formula; case; functional; metastable transition level above valence band (0/-1) [eV]; metastable transition level below conduction band (0/-1) [eV]; metastable transition level above valence band (-1/-2) [eV]; metastable transition level below conduction band (-1/-2) [eV]
monoclinic hafnia; Sc–Sc complex (ScHf–ScHf); DFT-HSE06; 1.55; 4.14; 0.96; 4.73